HSE predicts that the (100) tetragonal Cs₄RhO₄ surface [I4/m] (12.9 Å slab) (remark: not the ground state) has an electron affinity χ of 0.97 eV.
SG4 gives an atomically thin sheet of monoclinic Nb₂Sn₃S₇Se₃ [Cm] (1-layer slab) an electron affinity χ of 5.37 eV.
HISS gives an atomically thin sheet of orthorhombic InSbTe₃ [Pnma] (1-layer slab) an electron affinity χ of 4.04 eV.
GGA-PBEsol gives the (001) surface of CsAgTeS3 [P21/c] (12.2 Å film) an electron affinity χ of 4.23 eV.
N12 gives the (010) monoclinic Bi₃SbSe₆ surface [P2₁/m] (4.1 Å slab) an electron affinity χ of 3.46 eV.
TASK predicts that the (100) orthorhombic MgSeO₃ surface [Pnma] (8.8 Å slab) has an electron affinity χ of 2.35 eV.
r²SCAN gives an atomically thin sheet of trigonal Ni₂SeS₃ [P3̄m1] (1-layer slab) an electron affinity χ of 5.25 eV.
r²SCAN gives an atomically thin sheet of Mg₂SeI₂ an electron affinity χ of 3.23 eV.
r2SCAN+D4 gives the (010) surface of Al2NP [Cm] (5.2 Å film) an electron affinity χ of 4.14 eV.
SCAN+rVV10 gives the (101̄0) trigonal Pb₂SnS₂Te surface [P3̄m1] (14.8 Å slab) an electron affinity χ of 4.09 eV.
rev-vdW-DF2 predicts that the (010) surface of Ba6PtS5 [C2/m] (13.4 Å film) has an electron affinity χ of 2.36 eV.
HISS predicts that a neutral missing O atom in a sheet of VOF₃ (supercell of 40 atoms) (remark: doubtful) has an electron affinity χ of 6.05 eV.